{"formula": "(100)-oriented Ni5Cu6 surface", "sg": "C2/m, No. 12", "case": "12.2 Å thick layer", "xc": "PBEsol", "surface energy [J/m2]": 2.62}